Calculated properties

LDA predicts that SrFe2PbO6 (P4/mmm) (at 4 GPa) has a near-Fermi-level density of states (DOS, window half-width ≈ 0.2 eV) of 0.350 states/eV per atom, a spin polarization ratio near the Fermi energy of -8.86 % and a maximum site-projected spin moment of 2.414 Bohr magnetons.

GGA-PBEsol gives La2RuAlO6 (I4/m) (+1% biaxial strain in the (001) plane) a near-Fermi-level density of states (DOS, window half-width ≈ 0.2 eV) of 0.420 states/eV per atom, a spin polarization ratio near the Fermi energy of -84.56 %, a maximum site-projected spin moment of 0.539 Bohr magnetons, an E_strained − E_unstrained of 2.282 meV atom⁻¹ and a mean biaxial stress (tension positive) of 3.167 GPa.

GGA-PBEsol gives Cr3Si-type RhNb₃ (-1.6% biaxial strain in the (001) plane) a near-Fermi-level density of states (DOS, window half-width ≈ 0.2 eV) of 0.796 states/eV per atom, an E_strained − E_unstrained of 14.48 meV atom⁻¹ and a mean biaxial stress (tension positive) of -8.031 GPa.

LDA (VWN) predicts that Ru (Im-3m) has a near-Fermi-level density of states (DOS, window half-width ≈ 0.2 eV) of 1.897 states/eV per atom and an average Fermi velocity of 3.790 10⁵ m/s.

r²SCAN predicts that InBAs₂ (R3m) has a near-Fermi-level density of states (DOS, window half-width ≈ 0.2 eV) of 0.049 states/eV per atom.

GGA-PBEsol gives hcp La (-1.6% biaxial strain in the (0001) plane) a near-Fermi-level density of states (DOS, window half-width ≈ 0.2 eV) of 1.824 states/eV per atom, an average Fermi velocity of 3.823 10⁵ m/s and a mean biaxial stress (tension positive) of -0.778 GPa.

MS2 predicts that GePb₅ (I-4m2) (at 1 GPa) has a near-Fermi-level density of states (DOS, window half-width ≈ 0.2 eV) of 0.259 states/eV per atom.

WC gives LiTi (P4/nmm) a near-Fermi-level density of states (DOS, window half-width ≈ 0.2 eV) of 0.896 states/eV per atom.

GGA-PBEsol predicts that TiZrN (Pmn2₁) has a near-Fermi-level density of states (DOS, window half-width ≈ 0.2 eV) of 0.506 states/eV per atom.

GGA-PBEsol predicts that PdZrTe₂S₂ (P2/m) has a near-Fermi-level density of states (DOS, window half-width ≈ 0.2 eV) of 0.294 states/eV per atom.

RPBE+SOC gives BAlPBi (R3m) (at 4 GPa) a near-Fermi-level density of states (DOS, window half-width ≈ 0.2 eV) of 0.309 states/eV per atom and an average Fermi velocity of 8.914 10⁵ m/s.

GGA-PBE predicts that osbornite (TiN) (-1% biaxial strain in the (001) plane) has a near-Fermi-level density of states (DOS, window half-width ≈ 0.2 eV) of 0.397 states/eV per atom and an average Fermi velocity of 7.376 10⁵ m/s.

GGA-PBEsol predicts that AlMn₃C (Pm-3m) has a near-Fermi-level density of states (DOS, window half-width ≈ 0.2 eV) of 0.729 states/eV per atom, a spin polarization ratio near the Fermi energy of -37.75 % and a maximum site-projected spin moment of 1.275 Bohr magnetons. Experiment gives AlMn3C (Pm-3m) an ordered moment of 1.25 μB (perovskite type, for Mn).

GGA-PBE gives ordered Cd₀.₅Zn₀.₅Bi₂ (F222) (remark: doubtful) a near-Fermi-level density of states (DOS, window half-width ≈ 0.2 eV) of 0.156 states/eV per atom.

AM05 predicts that Mg (Fm-3m) has a near-Fermi-level density of states (DOS, window half-width ≈ 0.2 eV) of 0.463 states/eV per atom and an average Fermi velocity of 11.37 10⁵ m/s.

r²SCAN gives Sn₂Au₃Ni₃ (Amm2) a near-Fermi-level density of states (DOS, window half-width ≈ 0.2 eV) of 0.565 states/eV per atom.

WC gives LaPd2Si2 (I4/mmm) (on the lattice of LaMn2Si2) a near-Fermi-level density of states (DOS, window half-width ≈ 0.2 eV) of 0.712 states/eV per atom.

GGA-PBE gives SnTiO (P3m1) a near-Fermi-level density of states (DOS, window half-width ≈ 0.2 eV) of 0.491 states/eV per atom and an average Fermi velocity of 3.897 10⁵ m/s.

GGA-PBEsol gives Al₂CuPt (P2₁) (+2.4% shear strain between [100] and [010]) a near-Fermi-level density of states (DOS, window half-width ≈ 0.2 eV) of 0.256 states/eV per atom, an E_strained − E_unstrained of 0.697 meV atom⁻¹ and a tangential stress of 0.770 GPa.

LDA gives ReSnSe₄ (P-3m1) (at 0.5 GPa) a near-Fermi-level density of states (DOS, window half-width ≈ 0.2 eV) of 0.511 states/eV per atom, a spin polarization ratio near the Fermi energy of 38.18 % and a maximum site-projected spin moment of 0.810 Bohr magnetons.

GGA-PBEsol predicts that Ag₂TaW (Imm2) has a near-Fermi-level density of states (DOS, window half-width ≈ 0.2 eV) of 0.948 states/eV per atom and an average Fermi velocity of 2.712 10⁵ m/s.

GGA-PBEsol gives IrRuGeSi (P4mm) (-0.5% biaxial strain in the (001) plane) a near-Fermi-level density of states (DOS, window half-width ≈ 0.2 eV) of 0.438 states/eV per atom, an average Fermi velocity of 5.375 10⁵ m/s, an E_strained − E_unstrained of 0.556 meV atom⁻¹ and a mean biaxial stress (tension positive) of -1.672 GPa.

GGA-PBEsol predicts that fluorite-type CoSi₂ (Fm-3m) (-2% uniaxial strain along [111]) has a near-Fermi-level density of states (DOS, window half-width ≈ 0.2 eV) of 0.336 states/eV per atom, an average Fermi velocity of 7.493 10⁵ m/s, an E_strained − E_unstrained of 4.495 meV atom⁻¹ and a uniaxial tensile stress (negative in compression) of -5.513 GPa.

optB86b-vdW predicts that Ag₃As (Pmm2) (+2% biaxial strain in the (001) plane, other dimensions held) has a near-Fermi-level density of states (DOS, window half-width ≈ 0.2 eV) of 0.322 states/eV per atom, an average Fermi velocity of 7.015 10⁵ m/s, an E_strained − E_unstrained of 8.785 meV atom⁻¹ and a mean biaxial stress (tension positive) of 3.747 GPa.